Simulation summary

At the one-shot HSE06 on r2SCAN+rVV10 orbitals and geometries level, a free-standing (100) film of 3 cation layers cut from brookite (Pbca) TiO2 (indexed on a 9.2 × 5.4 × 5.1 Å cell, bare) (remark: not checked against measurements; these methods wrongly put other TiO2 phases below rutile) shows an energy relative to the bulk rutile (P42/mnm) phase of 517.6 meV per cation and an energy of the crystal that it was cut from relative to the bulk rutile (P42/mnm) phase of -42.7 meV per cation.